Mg2 Pd3 Sn1 (10-10) (P-3m1, #164) (outermost layer MgPd, subsurface PdSn) was studied in DFT-r2SCAN, where its change in distance of the outermost Mg atoms from the slab midplane on relaxation equals -0.09 angstrom and its change in distance of the outermost Pd atoms from the slab midplane on relaxation equals -0.29 angstrom.
Within DFT-HSE06, the V_O–V_Hf pair in ferroelectric orthorhombic HfO2 (remark: v_Hf–v_O(-4) may not be converged; v_Hf–v_O(-6) may not be converged) is found to have a (4-/6-) CTL above the VBM of 5.77 eV and a (4-/6-) CTL below the CBM of 0.32 eV.
The O_i defect in Ba3 O18 P4 V2 (P-1, #2) was studied in r2SCAN with HSE06 band edges, where its (2+/1+) CTL above the VBM equals 0.32 eV, its (2+/1+) CTL below the CBM equals 2.89 eV, its (1+/0) CTL above the VBM equals 1.39 eV, its (1+/0) CTL below the CBM equals 1.83 eV, its (0/2-) CTL above the VBM equals 2.30 eV and its (0/2-) CTL below the CBM equals 0.92 eV.
Within r2SCAN with HSE06 band edges, Sb vacancy in RhSb2 (P21/c) (site 4e at 0.35 0.64 0.13, in the growth that favours it most) (remark: further charges may be stable) is found to have a formation energy ΔE_f with the Fermi level at the center of the bandgap of 2.35 eV.
Within DFT-r2SCAN, the neutral V_Y defect in Ge1 O5 Y2 (C2/c, #15) (8f position, fractional coordinates 0.04, 0.24, 0.46, yttrium-rich environment) is found to have a formation energy before relaxation of 16.51 eV and a total magnetic moment change ΔM of 1 μB.
The (001) surface of SrIrPtSn2 (P4/nmm) (ending in Sn over 2 Pt) was studied in DFT-r2SCAN, where its E_vac − E_F equals 4.5 eV.
Within DFT-r2SCAN, the (0001) surface of Ti5C4N (R-3m) (ending in half a plane of N over Ti) is found to have an E_vac − E_F of 5.1 eV.
Within DFT-HSE06, M-LiTa3O8 (22-1) (outermost layer O, subsurface O, 2 O, O, O and LiTa3, from the bulk band edges) is found to have a valence band maximum below the vacuum level of 8.8 eV.